Calculated properties

Within HSE06, the N_O-N_O complex in quartz-type GeO2 (charge -1, spin 1/2, about C1 symmetry, nucleus: Ge with 3 O at 1.74 to 1.76 Å and 1 N at 1.81 Å, 1.81 Å from the atom with the most spin) (remark: this charge is never the stable one) is found to have a quadrupole coupling eQVzz/h of ⁷³Ge of 25.2 MHz, a field-gradient asymmetry η of 0.82, a net spin on the atom (in its Voronoi cell) of 0.001 electrons, a net s spin on the atom (in its PAW sphere) of -0.007 electrons, a net p spin on the atom (in its PAW sphere) of -0.009 electrons and a net d spin on the atom (in its PAW sphere) of 0.009 electrons. The Ca_Al-Mg_Al complex in alpha-Al2O3 (in its lowest form at each charge) was studied in HSE06 (remark: the pair may not be bound; the supercell may bias an open shell's anisotropy; not checked against measurements), where its transition level above the valence band top at a hydrostatic volume change of -1.5% (-1/-2) equals 1.823 eV, its transition level above the valence band top at a hydrostatic volume change of +1.5% (-1/-2) equals 1.770 eV, its transition level above the valence band top at -2% biaxial strain in the (001) plane (-1/-2) equals 1.878 eV, its transition level above the valence band top at +2% biaxial strain in the (001) plane (-1/-2) equals 1.513 eV, its transition level above the valence band top at -1% strain under uniaxial stress along [100] in the most favourable orientation (-1/-2) equals 1.827 eV and its transition level above the valence band top at +1% strain under uniaxial stress along [100] in the most favourable orientation (-1/-2) equals 1.776 eV. Li on Ga's site next to Zn on Ga's site in beta-Ga2O3 in C2/m (charge 0, spin 1/2, on the Ga site with 4 O at a mean 1.84 Å and the Ga site with 4 O at a mean 1.84 Å, about C1 symmetry, nucleus: Ga with 4 O at 1.83 to 1.86 Å, 3.2 Å from the atom with the most spin) was studied in PBEsol on HSE06 geometries (remark: the isotropic part lacks core polarization), where its isotropic ⁶⁹Ga hyperfine coupling a equals -40.3 MHz and its axial ⁶⁹Ga hyperfine coupling b (A∥ = a + 2b) equals 0.89 MHz. Within PBEsol, the band of the rock of SiH2 bonded to Ge and Si (mixed with the rock of SiH3 bonded to Si; one mode per cell) at the reacting site after the step Si2H6(g) → Si2H5* + H* (at two bonded surface atoms (bare Si and bare Ge)) on otherwise H-terminated Si(110) (1.3 nm² cell) (remark: the product may have lower forms; less sure, as it couples to atoms that were held) is found to have a harmonic wavenumber of 305 cm-1. Within r2SCAN+rVV10, a rearranged form of bare C54-TiSi2(001), after adsorbing 15.3 Br per nm² (1.57 nm² cell) (remark: a lower structure may exist; a rebuilt layer, which a real surface needn't reach; r2SCAN+rVV10's magnetism here may be an artefact) is found to have a work function of 4.76 eV and a change in work function from the unmodified surface of 0.26 eV. Within LC-ωPBE-D3(BJ)/SMD//B3LYP-D4, Ge-O bond breaking in the cluster Ge(GeH3)(OH)2-OGeH3, modelling the native oxide of germanium, by H3PO4 in aqueous solution (3 further explicit waters, etchant at 1 mol/L, associative path) (remark: this method missed its lab check; the change with temperature is unreliable) is found to have a log10 of the Eyring rate per bond in s⁻¹ (80 °C, 1 mol/L of etchant) of 4.1 and a log10 of the Eyring rate per bond in s⁻¹ (160 °C, 1 mol/L of etchant) of 3.6. self-trapped holes (a peroxide at charge +2) in amorphous Ga-Zn oxide (Ga:Zn = 1:5) (on atoms within a few Å of an O site at the top of the valence band, originally bonded to Ga at 1.89 Å, Zn at 2.02 Å, Zn at 2.08 Å, Zn at 2.16 Å, Fermi level at the conduction band minimum, against the perfect film) was studied in HSE06 (relaxed in HSE06) (remark: a learned potential made the glass; not checked against measurements, and a related check on crystals missed; one site in one model; includes a lasting rearrangement of the glass; a lower form of another sort isn't counted), where its formation energy (charge +1) equals 2.44 eV. Within PBEsol, cubic rocksalt (B1) AlN with indium and lanthanum substituting 4.17% and 4.17% of the cations, respectively (stress-free, one quasi-random Al44In2La2N48 cell) (remark: the same calculation in r2SCAN+rVV10 missed its lab check) is found to have an energy relative to the wurtzite phase of 337.8 meV per formula unit.